Computed values

NH$_{3}$* + Cl* → NH$_{2}$* + HCl* step on the (0001) surface of Ti$_{5}$Si$_{3}$ with mixed Si/Ti termination
functional: rev-vdW-DF2
remark: the program warned about an electronic state
N-H distance in the transition state (breaking bond): 2.08 Å
H-Cl distance in the transition state (forming bond): 1.31 Å
magnitude of the transition state's imaginary frequency (rigid slab): 405 cm-1
net Bader charge on the adsorbate in the transition state: -0.71 e
zero-point correction to the forward barrier: -0.20 eV

(101) surface of α-cristobalite SiO$_{2}$ with 4.9 Q³ silanols/nm², loss peak (mostly the O-H stretch of hydrogen-bonded OH bonded to Si) in the infrared difference spectrum (after less before, reacting groups only, field normal to the surface, 20 cm-1 line width) of the step O-HfCl3* + H2Se → O-HfCl2(SeH)* + HCl (earlier: HfCl4 binds at O-H and loses Cl as HCl), computational cell 1.6 nm² in area
functional: r2SCAN+rVV10
remark: not checked against measurements; the product may have lower forms
infrared intensity lost (per cell, as that of one line of the same height): 110 km/mol

GaN(0001), with OH on three in four of the top Ga atoms and H$_{2}$O on the rest, reaction O-H* + Ti(NMe2)4 → O-Ti(NMe2)3* + HNMe2 (first ligand exchange), slab model with a 1.05 nm² lateral cell
functional: r2SCAN+rVV10
remark: other bonds change too; the polar slab has an unscreened field; the saddle covers only a later part of the step; the saddle may be that of another motion
Bader charge of the reacting H atom at the transition state: 0.49 e
Bader charge of the reacting Ti atom at the transition state: 2.07 e
Bader charge of the reacting N atom at the transition state: -1.15 e

h-BN in P6$_{3}$/mmc, Si–Si defect pair (Si$_{B}$–Si$_{B}$), at the measured lattice, charge +1, spin 1/2, about C1 symmetry, nucleus: N with 3 B at 1.45 Å, 3.07 Å from the atom with the most spin
functional: PBEsol on HSE06 geometries
isotropic ¹⁴N hyperfine coupling a: 12.1 MHz
axial ¹⁴N hyperfine coupling b (A∥ = a + 2b): 2.92 MHz
quadrupole coupling eQVzz/h of ¹⁴N: 0.23 MHz
net spin on the atom (in its Voronoi cell): 0.068 electrons